| crystal | symmetry | system | functional | remark | result |
|---|---|---|---|---|---|
| (110) tetragonal Ti3VFe4 surface | P4/mmm | d_slab = 6.1 Å | r2SCAN | doubtful | density of states N(E) averaged over approximately EF ± 0.2 eV 0.823 states/eV per atom; DOS spin polarization near EF -28.10 %; largest atomic spin magnetic moment 2.122 μ_B |
| tetragonal Y2Cu4GaAl3 | P-4m2 | - | LDA | - | density of states N(E) averaged over approximately EF ± 0.4 eV 0.492 states/eV per atom |
| (010) monoclinic MgSn5Te6 surface | C2/m | d_slab = 13.2 Å | PBEsol | - | surface formation energy 0.34 J m⁻² |
| NiAs-type aluminum phosphide | P63/mmc | neutral P monovacancy (V(P)), P-rich environment, 48 atoms per supercell | r2SCAN | - | defect formation energy 2.11 eV |
| triclinic Ta2AgF12 | P-1 | free-standing 2D crystal, 1 ML | rVV10 | - | formation energy per atom -2.88 eV per atom |
| (110) tetragonal Ir3PtAl4 surface | P4/mmm | d_slab = 8.2 Å | MS-PBEl | - | electron work function 5.06 eV |
| orthorhombic Hf4GaGeB2 | Amm2 | - | r2SCAN | - | volume 17.3 Å³ per atom |
| monoclinic Co8B3C | C2/m | - | PBEsol | - | volume 9.0 Å³ per atom |